With r2SCAN, we obtain for a neutral Cu monovacancy (next to 3 Ag and 9 Cu) in rhombohedral Cu<sub>3</sub>Ag<sub>4</sub> [R-3m] (28-atom cell, Cu-rich) an E<sub>f</sub> of 0.90 eV. Calculations on a neutral O monovacancy (site 3 of 8) in triclinic USrSe<sub>2</sub>O<sub>8</sub> [P-1] (24-atom cell, from the pure elements) with SevenNet-0 (machine-learned potential) yield an E<sub>f</sub> of 2.44 eV. Calculations on a neutral Pd-on-Bi antisite in Pd6CuBi [P4/mmm] (32-atom cell, from the pure elements) with HSE06 (remark: doubtful: it includes the strain energy of another functional's geometry) yield an E<sub>f</sub> of 1.47 eV. With HSE06+D3(BJ), we obtain for a neutral S monovacancy (site 4 of 4) in hexagonal VMo<sub>2</sub>WS<sub>8</sub> [P-6m2] (36-atom cell, from the pure elements) (remark: doubtful: it includes the strain energy of another functional's geometry) an E<sub>f</sub> of 2.05 eV. Calculations on a neutral S vacancy (site 3 of 7) in W3SnS7Se [P3m1] (36-atom cell, from the pure elements) with r2SCAN+SOC (remark: doubtful: it includes the strain energy of another functional's geometry) yield an E<sub>f</sub> of -1.24 eV. Calculations on a neutral In monovacancy in tetragonal InAgMg<sub>2</sub>Ba [I4mm] (45-atom cell, from the pure elements) with PBEsol yield an E<sub>f</sub> of 0.91 eV. With PBEsol, we obtain for a neutral S monovacancy in orthorhombic NiPS [Pca2<sub>1</sub>] (24-atom cell, from the pure elements) an E<sub>f</sub> of 1.96 eV. With LDA, we obtain for a neutral Zr monovacancy (site 3 of 3) in orthorhombic Zn<sub>6</sub>TiZr<sub>5</sub> [Cmmm] (36-atom cell, from the pure elements) (remark: doubtful: it includes the strain energy of another functional's geometry) an E<sub>f</sub> of 2.44 eV. Calculations on a neutral Te antisite on the Se site (next to 3 Mo) in a sheet of Mo<sub>2</sub>WSe<sub>3</sub>Te<sub>3</sub> (27-atom cell, from the pure elements) with vdW-DF-C09 yield an E<sub>f</sub> of 0.71 eV. With r2SCAN, we obtain for a neutral Cu monovacancy (7-fold site) in rhombohedral Cu<sub>8</sub>AgSe<sub>6</sub> [R-3] (30-atom cell, from the pure elements) an E<sub>f</sub> of 0.06 eV. With rSCAN, we obtain for a neutral Sr interstitial in SrPtAl2Si [I4mm] (25-atom cell, from the pure elements) (remark: doubtful: it includes the strain energy of another functional's geometry) an E<sub>f</sub> of 5.23 eV. With LDA, we obtain for a neutral Pd monovacancy (next to 4 La and 8 Pd) in tetragonal InPd<sub>6</sub>La [P4/mmm] (32-atom cell, from the pure elements) (remark: doubtful: it includes the strain energy of another functional's geometry) an E<sub>f</sub> of 1.42 eV. Calculations on a neutral Se monovacancy in beta-InSe (32-atom cell, Se-rich) with rev-vdW-DF2 yield an E<sub>f</sub> of 2.21 eV. Calculations on a neutral S monovacancy (site 2 of 2) in monoclinic Ga<sub>8</sub>TeSe<sub>5</sub>S<sub>2</sub> [Pm] (32-atom cell, from the pure elements) with LDA (remark: doubtful: it includes the strain energy of another functional's geometry) yield an E<sub>f</sub> of 3.25 eV. Calculations on a neutral Sn antisite on the Ca site (site 2 of 2) in tetragonal Sn<sub>12</sub>LaCa<sub>3</sub> [P4/mmm] (32-atom cell, from the pure elements) with r2SCAN (remark: doubtful) yield an E<sub>f</sub> of 2.67 eV. With PBEsol, we obtain for a neutral Si antisite on the Co site (next to 4 Co and 4 Si) in cubic Co<sub>3</sub>Si [Fm-3m] (32-atom cell, Co-rich) an E<sub>f</sub> of 1.70 eV. Calculations on a neutral S antisite on the Mo site (site 2 of 3) in monoclinic Mo<sub>3</sub>TiS<sub>5</sub>Se<sub>3</sub> [Cm] (24-atom cell, from the pure elements) with HSE06+D3(BJ) (remark: doubtful: it includes the strain energy of another functional's geometry) yield an E<sub>f</sub> of 5.82 eV. Calculations on a neutral Se monovacancy (site 2 of 3) in orthorhombic WTaSe<sub>3</sub>Te [Imm2] (24-atom cell, from the pure elements) with HSE06 (remark: doubtful: it includes the strain energy of another functional's geometry) yield an E<sub>f</sub> of 3.60 eV. Calculations on a neutral Zr monovacancy (site 3 of 3) in monoclinic Nb<sub>4</sub>Zr<sub>3</sub>N<sub>7</sub> [Cm] (42-atom cell, from the pure elements) with PET-OMAD-S (machine-learned potential) yield an E<sub>f</sub> of 1.98 eV. Calculations on a neutral Sn monovacancy (3-fold site) in monoclinic Sn<sub>2</sub>OF<sub>2</sub> [C2/m] (30-atom cell, from the pure elements) with r2SCAN (remark: doubtful: it includes the strain energy of another functional's geometry) yield an E<sub>f</sub> of 2.85 eV. Calculations on a neutral Ti-on-Ge antisite in Ti2VGe2 [P4/mbm] (30-atom cell, from the pure elements) with r2SCAN+D3(BJ)-ATM+SOC yield an E<sub>f</sub> of 3.02 eV. Calculations on a neutral Nb vacancy (site 2 of 4) in ZrTaNb4N6 [P3m1] (48-atom cell, from the pure elements) with PET-OMat-S (machine-learned potential) yield an E<sub>f</sub> of 1.29 eV. Calculations on a neutral Al monovacancy (next to 4 Sb) in trigonal Al<sub>3</sub>InP<sub>2</sub>Sb<sub>2</sub> [P3m1] (32-atom cell, from the pure elements) with LDA (remark: doubtful: it includes the strain energy of another functional's geometry) yield an E<sub>f</sub> of 2.39 eV. Calculations on a neutral Sn monovacancy in tetragonal SnGa<sub>2</sub>Au<sub>5</sub>La [P4/mmm] (36-atom cell, from the pure elements) with r2SCAN yield an E<sub>f</sub> of 0.51 eV.